Computed values

## Cd3S4Zn in #156, neutral vacant sulfur site (site 2 of 8), pure-element reservoirs, 48-atom supercell
OFR2 results
remark: doubtful: it includes the strain energy of another functional's geometry
E_f: 2.77 eV